Calculations on Rb2K2MgBi2 in R-3m (on the lattice of Rb2K2CdBi2) with SCAN yield a hole mass (harmonic mean over directions) of 1.377 m_e.
With r2SCAN, we obtain for ZnAg2C2O6 in P-3 (remark: doubtful) a hole mass (harmonic mean over directions) of 2.062 m_e.
With r2SCAN, we obtain for BaSr2CaSb2O in I4mm (remark: doubtful) a hole mass (harmonic mean over directions) of 0.312 m_e.
Calculations on C4Cl4S3 in P-1 (at 3 GPa) with GLLB-SC yield a hole mass (harmonic mean over directions) of 4.907 m_e.
Calculations on Al5PAs3Sb in C222 (C2 order with 40% unlike pairs) with AK13 yield a hole mass (harmonic mean over directions) of 0.366 m_e.
Calculations on LuHf2NbO8 (lutetium hafnium niobium oxide) in I-4m2 with BLYP yield a hole mass (harmonic mean over directions) of 3.522 m_e.
With PBEsol, we obtain for MgCd3SeTe3 in Amm2 a hole mass (harmonic mean over directions) of 0.209 m_e.
Calculations on Ba3Hf2S7 (barium hafnium sulfide) in I4/mmm (shear strain of +2.4% between the [110] and [001] directions) with MS1 yield a hole mass (harmonic mean over directions) of 0.834 m_e.
Calculations on CHBr3 in P63 (at p = 3 GPa) with LDA (remark: doubtful) yield a hole mass (harmonic mean over directions) of 0.781 m_e.
Calculations on Ge2N2O in Cmc21 (+3.38% shear strain between [100] and [010]) with PBEsol yield a hole mass (harmonic mean over directions) of 1.478 m_e, an energy relative to the unstrained cell of 2.030 meV/atom and a shear stress of 1.372 GPa.
With r2SCAN+D3(BJ), we obtain for indium selenide bromide in P3m1 (remark: doubtful) a hole mass (harmonic mean over directions) of 0.506 m_e.
With HSE06+D3, we obtain for Kr in P63/mmc (+2% uniaxial strain along [1-100]) (remark: doubtful) a hole mass (harmonic mean over directions) of 3.148 m_e.
Calculations on La3NbO7 (lanthanum niobium oxide) in Cmcm with HLE16 yield a hole mass (harmonic mean over directions) of 3.320 m_e.
Calculations on ordered PbHgS0.5Se1.5 in P3m1 with r2SCAN yield a hole mass (harmonic mean over directions) of 0.300 m_e.
Calculations on Al2Se3S2 in Cm (+1% uniaxial strain parallel to [010]) with MGGAC (remark: doubtful) yield a hole mass (harmonic mean over directions) of 1.413 m_e.
With optB86b-vdW, we obtain for Pb3MgS4 (lead magnesium sulfide) in P4/mmm (biaxial ε∥ = +3%, (001) plane) a hole mass (harmonic mean over directions) of 0.148 m_e.
Calculations on scheelite zirconium germanate with TM (remark: doubtful) yield a hole mass (harmonic mean over directions) of 1.480 m_e.
With r2SCAN, we obtain for ordered AlAs0.375Sb0.625 in R3m a hole mass (harmonic mean over directions) of 0.254 m_e.
Calculations on Ba3ZrTi2O9 in Amm2 (at 12 GPa) with GLLB-SC (remark: doubtful) yield a hole mass (harmonic mean over directions) of 0.903 m_e.
Calculations on CH6F6N3Sb in R-3m with r2SCAN+D3(BJ) (remark: doubtful) yield a hole mass (harmonic mean over directions) of 6.041 m_e.
Calculations on LaYAl2O6 in Imm2 with PBEsol (remark: doubtful) yield a hole mass (harmonic mean over directions) of 1.025 m_e.
With vdW-DF2, we obtain for fluorine in R-3m (at p = 8 GPa) (remark: doubtful) a hole mass (harmonic mean over directions) of 2.135 m_e.
Calculations on Rb2Na2AuBr2Cl in P2/m with PBEsol (remark: doubtful) yield a hole mass (harmonic mean over directions) of 0.966 m_e.
With r2SCAN, we obtain for ordered Al0.5Ga0.5N in P3m1 (at p = 3 GPa) a hole mass (harmonic mean over directions) of 0.699 m_e.